DFT results

the aqueous cleavage of the B-O bond of B(OH)2-OSi(OH)3 (a cluster model of borosilicate glass) by HF with H3PO4 (1 M pre-complexed etchant, +3 explicit H2O, associative route) was studied in ωB97M-V/SMD//B3LYP-D4 (remark: this method missed its lab check), where its Gibbs free energy of the reactant complex relative to the separated reactants at 25 °C equals 27.4 kJ mol⁻¹, its G(TS1) − G(separated reactants) for B–F formation at 25 °C equals 41.0 kJ mol⁻¹, its Gibbs free energy of the first intermediate (adduct) relative to the separated reactants at 25 °C equals 19.3 kJ mol⁻¹, its Gibbs energy ΔG of transition state 2 (transfer of hydrogen) relative to the infinitely separated reactants at 25 °C equals 28.8 kJ mol⁻¹, its ΔG(IM2) relative to isolated reactants (adduct, T = 25 °C) equals 28.2 kJ mol⁻¹ and its ΔG‡ for B-O bond cleavage via TS3 measured from the separated reactants at 25 °C equals 50.3 kJ mol⁻¹.
the aqueous oxidation of the Si-Si bond of SiH(OH)-SiH2 in the ring SiH(OH)(SiH2)3 (a cluster model of amorphous silicon) by peracetic acid (3 further explicit waters, etchant at 1 mol/L, multistep oxidation) was studied in PBE0-D3(BJ)/SMD//B3LYP-D4 (remark: this method missed its lab check), where its Gibbs free energy of the reactant complex relative to the separated reactants at 25 °C equals 20.3 kJ mol⁻¹, its free energy of the adduct intermediate relative to the isolated reactants at 25 °C equals 56.0 kJ mol⁻¹, its Gibbs energy at 25 °C of the 2nd TS (forming bond Si–O, breaking bonds Si–Si and O–O) minus that of the separated reactants equals 64.5 kJ mol⁻¹ and its Gibbs energy ΔG of the post-reactive complex relative to the reactants at infinite separation (25 °C) equals -517.0 kJ mol⁻¹.
the Si(OSiH₃)(CH₃)₂-OSiH₃ + H2O reaction (aqueous, H₃PO₄-assisted, Si-O cleavage, low-k OSG cluster model) (direct mechanism with no adduct intermediate, 3 additional explicit waters, etchant concentration 1 mol/L) was studied in LC-ωPBE-D3(BJ)/SMD//B3LYP-D4 (remark: this method missed its lab check), where its Gibbs free energy of the reactant complex relative to the separated reactants at 25 °C equals 23.7 kJ mol⁻¹, its Gibbs free energy of the transition state (Si–O formation, Si–O cleavage and 4 H transfers) relative to the separated reactants at 25 °C equals 97.9 kJ mol⁻¹ and its Gibbs energy ΔG of the post-reactive complex relative to the reactants at infinite separation (25 °C) equals 36.8 kJ mol⁻¹.
Within PBE0-D3(BJ)/SMD//B3LYP-D4, the aqueous oxidation of the Ge-Si bond of Ge(SiH3)F2-SiH3 (a cluster model of SiGe) by HO2⁻ (3 further explicit waters, etchant at 1 mol/L, multistep oxidation) (remark: this method missed its lab check) is found to have a Gibbs free energy of the reactant complex relative to the separated reactants at 25 °C of 17.4 kJ mol⁻¹, a Gibbs free energy of the first intermediate (adduct) relative to the separated reactants at 25 °C of -25.2 kJ mol⁻¹, a Gibbs energy of the second transition state relative to the separated reactants (Si-O forms, Ge-Si breaks and Ge-O breaks, 25 °C) of 21.0 kJ/mol, a ΔG(INT2) vs. separated reactants (bond broken, site left vacant, 25 °C) of -33.8 kJ mol⁻¹, a Gibbs energy of the third transition state relative to the separated reactants (Ge-O forms and O-O breaks, 25 °C) of -2.1 kJ/mol and a Gibbs energy ΔG of the post-reactive complex relative to the reactants at infinite separation (25 °C) of -478.3 kJ mol⁻¹.
the aqueous-phase reaction of H₃PO₄, aided by H₃O⁺, with the silicon nitride model compound Si(NHSiH₃)₂F-NHSiH₃ to break the Si–N bond (1 M pre-complexed etchant, +3 explicit H2O, associative route) was studied in r2SCAN-D4/SMD//B3LYP-D4 (remark: this method missed its lab check), where its Gibbs free energy of the reactant complex relative to the separated reactants at 25 °C equals 12.8 kJ mol⁻¹, its G(TS1) − G(separated reactants) for Si–O formation at 25 °C equals 22.5 kJ mol⁻¹, its free energy of the adduct intermediate relative to the isolated reactants at 25 °C equals -10.6 kJ mol⁻¹, its relative free energy of TS2 at 25 °C (Si-N cleavage, separated reactants taken as zero) equals -1.7 kJ mol⁻¹ and its Gibbs energy ΔG of the post-reactive complex relative to the reactants at infinite separation (25 °C) equals -47.0 kJ mol⁻¹.
Within r2SCAN-D4/SMD//B3LYP-D4, the Si(CH₃)(OH)₂-OSiH₃ + H2O reaction (aqueous, NH₃-assisted, Si-O cleavage, low-k OSG cluster model) (3 additional explicit H₂O, etchant at 1 mol L⁻¹, associative reaction path) (remark: this method missed its lab check) is found to have a Gibbs free energy of the reactant complex relative to the separated reactants at 25 °C of 6.0 kJ mol⁻¹, an activation free energy ΔG‡ from the isolated reactants to TS1 at 25 °C (H transfer with formation of the Si-O bond) of 50.6 kJ mol⁻¹, a free energy of the adduct intermediate relative to the isolated reactants at 25 °C of 53.7 kJ mol⁻¹, a relative free energy of TS2 at 25 °C (Si-O cleavage, separated reactants taken as zero) of 62.7 kJ mol⁻¹ and a Gibbs energy ΔG of the post-reactive complex relative to the reactants at infinite separation (25 °C) of 9.7 kJ mol⁻¹.
the breaking of the Si–O bond by aqueous HF in a Si(NH₂)₂(OH)-OSiH₃ cluster representing silicon oxynitride (3 additional explicit H₂O, etchant at 1 mol L⁻¹, associative reaction path) was studied in PBE0-D3(BJ)/SMD//B3LYP-D4 (remark: this method missed its lab check), where its Gibbs free energy of the reactant complex relative to the separated reactants at 25 °C equals -8.6 kJ mol⁻¹, its G(TS1) − G(separated reactants) for Si–O formation at 25 °C equals 26.4 kJ mol⁻¹, its Gibbs free energy of the first intermediate (adduct) relative to the separated reactants at 25 °C equals 1.6 kJ mol⁻¹, its ΔG(TS2, 2 H transfers) vs. separated reactants at 25 °C equals 8.7 kJ mol⁻¹, its ΔG(IM2) relative to isolated reactants (adduct, T = 25 °C) equals -5.6 kJ mol⁻¹ and its free energy of the third transition state (3 hydrogen transfers) relative to the isolated reactants at 25 °C equals 3.0 kJ mol⁻¹.
Within ωB97M-V/SMD//B3LYP-D4, In–As oxidation by Br₂(aq) in InAs modeled as the In(OH)₂(H₂O)-AsH₂ cluster (3 extra explicit H2O, [etchant] = 1 M, multistep oxidation pathway) (remark: this method missed its lab check; includes the metal's uptake of water; the metal may hold too few waters) is found to have a Gibbs free energy of the reactant complex relative to the separated reactants at 25 °C of 12.4 kJ mol⁻¹, a Gibbs energy of the intermediate relative to the separated reactants (with the bond whole and no new group other than water on the metal after the oxidant has split, 25 °C) of -161.4 kJ/mol and a Gibbs energy ΔG of the post-reactive complex relative to the reactants at infinite separation (25 °C) of -250.9 kJ mol⁻¹.